Computed values

With DFT-HSE06, we obtain for the F_O–Ca_Hf center in monoclinic hafnium oxide (P2₁/c) (charge 0, spin 1/2, on the O site with 3 Hf at a mean 2.08 Å, about C1 symmetry, nucleus: O with 1 O at 2.13 Å and 4 Hf at 2.21 to 2.34 Å, 2.13 Å from the atom with the most spin) (remark: this charge is never the stable one) a ¹⁷O principal hyperfine coupling constant (smallest in magnitude) of -11.4 MHz, a ¹⁷O A-tensor eigenvalue of intermediate magnitude of -12.1 MHz, a principal component of A(¹⁷O) with the largest absolute value of -186 MHz and a core spin-polarisation contribution to A_iso(¹⁷O) of 49.6 MHz.

With PBEsol ΔSCF on r2SCAN+rVV10 geometries, we obtain for a surface Al atom (bonded to 3 O, and to N of the adsorbate; 0.4 Å above the adsorbate-free surface's top heavy atom; Al-O 1.73 to 1.75 Å, Al-adsorbate N 1.94 Å) beside intact adsorbed Ta(NMe2)5 on clean (0001)-oriented α-Al₂O₃ surface (adsorbed at an areal density of 0.73/nm²) (remark: its lab check passed, but had no case like this; partly dissociated, with a bond stretched by over 18%; at best metastable, as a reacted form is lower) an Al 2p3/2 binding energy shift relative to the substrate peak of -0.93 eV.

With ωB97X-D3(BJ), we obtain for the transition state of the gas-phase oxygen transfer Ru(CO)3 + N2O → RuO(CO)3 + N2 (singlet path) (remark: spin-contaminated) an imaginary-mode wavenumber (magnitude) of 616 cm^-1, a r_Ru–N (extra reactant–reactant bond) of 2.17 Å, a Ru-N Mayer bond order (extra bond between the reactants) of 0.33, an overall charge on the first reactant's atoms by Hirshfeld (stockholder) partitioning of 0.34 e and a first-reactant net spin population, absolute value of 0.74.

Calculations on a regular Si-Si bond with added O near the interface of SiO2 on Si0.75Ge0.25(001) strained to Si (1.6 Å into the Si0.75Ge0.25 from interface 1) with DFT-r2SCAN (remark: one site in one model; not checked against measurements) yield a passivation reaction energy E_r (products minus reactants) using O₂ molecules as the reference, with the Fermi level halfway between the Si₀.₇₅Ge₀.₂₅ band edges of -4.46 eV and a passivation reaction energy (negative if exothermic) from H2O, releasing H2 (Fermi level at mid-gap of Si0.75Ge0.25) of -1.97 eV.

Calculations on the reaction Rh(EtCp)(chd)* + O* → Rh(EtCp)* + cyclo[CH(O)CHCH2CH2CHCH]* on Rh(211) precovered with 7.9 O per nm² (1.78 nm² cell, chd: 1,3-cyclohexadiene) with rev-vdW-DF2 (remark: the barrier may be too high, as the path starts above the reactants' lowest state; the layer rearranges into a higher form than its reference, and a lower one may exist; the barrier may be too low, as DFT didn't follow the whole path; DFT didn't follow the whole path) yield a d_TS(Rh-C), breaking bond of 2.08 Å, a C-O bond length in the transition state (forming bond) of 2.13 Å, a magnitude of the TS imaginary frequency with the slab atoms held fixed of 174 cm^-1, a net adsorbate charge at the transition state from Bader analysis of -0.20 e and a ZPVE correction to the forward barrier height of -0.10 eV.

Calculations on the Ti_Hf–F_O center in ordered Hf₀.₅Zr₀.₅O₂ (Pc) (ordered alloy, lowest-energy configuration for each charge state) with DD-r2SCAN (remark: the supercell may bias an open shell's anisotropy; not checked against measurements) yield a ∂E^f/∂ε_biax, (001) plane, tensile ε > 0, q = -1, E_F = VBM of -22 meV/% and a strain sensitivity of the charged-state formation energy at the VBM, q = -1, uniaxial tensile stress along [100], signed per unit tensile strain of 19 meV/%.

Calculations on the reaction In* + F* + NH3(g) → In(NH2)* + HF(g) at a top In atom (originally bonded to 3 O and 3 F) on fluorinated bixbyite In₂O₃(111), F areal density 3.4 × 10¹⁴ cm⁻² (surface area of 1.78 nm² per cell) with r2SCAN+rVV10 (remark: not checked against measurements) yield a ligand-uptake reaction energy of 0.61 eV.

With r2SCAN on r2SCAN+rVV10 geometries, we obtain for a free-standing wurtzite (P6_3mc) AlN(101̄0) slab with 6 cation layers (bare 3×2 supercell of 92 Å² with 1 Y substituting for Al, dopants at mid-film) (remark: not checked against measurements) a solution energy (taking up rock-salt YN and giving off wurtzite AlN) of 2.156 eV per Y and a magnitude of the change in the vacuum-level step ΔE_vac due to doping of 0.08 eV.